DFT results

DFT-r2SCAN run on MgGaF5 (C2221), (010) surface, ending in half a plane of F over Ga finished: surface energy = 0.86 J/m2
r2SCAN+rVV10 run on orthorhombic BaSrMnSe₃ (100) (#62), outermost layer Ba, subsurface Se finished: surface energy = 0.80 J/m2
DFT-r2SCAN run on orthorhombic Ca₂IrO₄ (110) (#65), outermost layer a half-occupied layer of Ca, subsurface O finished: surface energy = 1.09 J/m2
r2SCAN+U run on orthorhombic MgNi₂O₃ (103) (#71), outermost layer MgNi₂O₃, subsurface MgNi₂O₃ finished: surface energy = 1.12 J/m2
r2SCAN+U run on rhodonite (CaMn₄Si₅O₁₅), (01-1) slab, outermost layer a half-occupied layer of O, subsurface Mn (out of MnO), O (out of MnO), a half-occupied layer of O and Si finished: surface energy = 0.68 J/m2
DFT-r2SCAN run on rhombohedral LiCa₃OsO₆ (10-11) (#167), outermost layer a half-occupied layer of LiCa, subsurface O finished: surface energy = 1.67 J/m2
DFT-r2SCAN run on orthorhombic InSbS₄ (101) (#74), outermost layer a half-occupied layer of Sb, subsurface 3 S finished: surface energy = 0.17 J/m2
DFT-r2SCAN run on ZnInAlO4 (Cmcm), (010) surface, ending in 2 O over Zn finished: surface energy = 1.30 J/m2
DFT-r2SCAN run on monoclinic Ca₅Si₄ (100) (#12), outermost layer Ca, subsurface CaSi finished: surface energy = 0.62 J/m2
DFT-r2SCAN run on orthorhombic chromium(III) nitride (111) (#63), outermost layer a half-occupied layer of Cr, subsurface N finished: surface energy = 2.86 J/m2
DFT-r2SCAN run on monoclinic NiIr (100) (#12), outermost layer NiIr, subsurface NiIr finished: surface energy = 2.54 J/m2
DFT-r2SCAN run on monoclinic trilead bis(orthophosphate) (#15), (11-1) slab, outermost layer O, subsurface PbO₃ finished: surface energy = 0.40 J/m2
DFT-r2SCAN run on monoclinic Ba₂MgB₂S₆ (001) (#12), outermost layer Ba, subsurface 2 S finished: surface energy = 0.24 J/m2
DFT-r2SCAN run on YPd2Si2 (I4/mmm), (001) surface, ending in half a plane of Y over Si finished: surface energy = 1.85 J/m2
DFT-r2SCAN run on monoclinic LaV₃O₉ (001) (#11), outermost layer 2 O, subsurface VO finished: surface energy = 0.42 J/m2
DFT-r2SCAN run on tetragonal NpPd₂Si₂ (101) (#139), outermost layer a half-occupied layer of Np, subsurface Pd finished: surface energy = 1.62 J/m2
r2SCAN+rVV10 run on rock-salt NaBr (Fm-3m), (210) surface, ending in NaBr over NaBr finished: surface energy = 0.34 J/m2; vs measured: NaBr (Fm-3m): surface energy 0.178 J/m² ((001) face, extrapolated to 0 K, cleavage or contact angle)
DFT-r2SCAN run on monoclinic Ca₆Ga₂O (010) (#14), outermost layer Ca, subsurface Ca and Ga finished: surface energy = 0.54 J/m2
DFT-r2SCAN run on rhombohedral zinc orthosilicate (21-31) (#148), outermost layer Zn, subsurface Zn and 3 O finished: surface energy = 1.09 J/m2
r2SCAN+U run on triclinic SrV(BO₃)₂ (10-1) (#2), outermost layer O, subsurface a half-occupied layer of Sr and B finished: surface energy = 0.76 J/m2
DFT-r2SCAN run on orthorhombic MgZrZn₃ (021) (#63), outermost layer a half-occupied layer of Zn, subsurface Mg finished: surface energy = 1.54 J/m2
DFT-r2SCAN run on TmBi2O4Cl (P4/mmm), (102) surface, ending in O over O and Bi finished: surface energy = 0.61 J/m2
DFT-r2SCAN run on Chevrel-phase SmMo₆S₈ (01-12), outermost layer a half-occupied layer of S, subsurface Mo finished: surface energy = 0.73 J/m2
r2SCAN+rVV10 run on ZnTe (F-43m), (100) surface, ending in half a plane of Zn over Te finished: surface energy = 0.57 J/m2; vs measured: ZnTe (F-43m): surface energy 0.56 J/m² ((110) face, fracture energy, fracture experiments)